Calculated properties

low-density a-InGaZnO4 (ρ = 4.75 g/cm³), O atom (bonded to 1 In, 1 Ga and 1 Zn; 3.16 Å from the defect) at interstitial H (charge -1; as a hydroxyl; nearest metals Ga at 2.4 Å, In at 2.5 Å, Zn at 2.7 Å, In at 2.9 Å and In at 3.0 Å) by r²SCAN (remark: such values missed their lab check; a learned potential made the glass; metals trap two of the electrons, and in HSE06 such forms are almost never as stable as charge +1) -> ¹⁷O quadrupolar coupling constant C_Q 4.84 MHz, quadrupole asymmetry parameter η 0.19